C₆Cl₄Te₆Ru₂ [C2/m], under an applied pressure of 2 GPa by HSE06 => theoretical lowest direct band-gap energy E_dir 1.834 eV, hole effective mass m_h* harmonically averaged over directions 1.222 m_0